DFT results

- RbTaS3 (Pnma): r2SCAN+rVV10 heat of formation -1.3 eV per atom
- NiCl2 (Fd-3m): r2SCAN+rVV10 heat of formation -1.1 eV per atom; vs expt.: NiCl2 (R-3m): formation enthalpy = -305.33 kJ/mol (298.15 K)
- CsScMo2O8 (P-3m1), no spin: r²SCAN heat of formation -2.6 eV per atom
- β-NaFeO2: PBE0 heat of formation -1.8 eV per atom; vs expt.: formation enthalpy = -1.809 eV/atom (orthorhombic, 298 K)
- Bi2ScO4Cl (P4/mmm), no spin: r²SCAN heat of formation -2.1 eV per atom
- Li2SiF6 (P312): r2SCAN0 heat of formation -3.5 eV per atom; vs expt.: Li2SiF6 (P321): formation enthalpy = -704.4 kcal/mol (298 K)
- Al3RhO6 (R-3), no spin: r2SCAN+rVV10 heat of formation -2.7 eV per atom
- TiTa2NbS2 (P4mm): r2SCAN+rVV10 heat of formation -0.9 eV per atom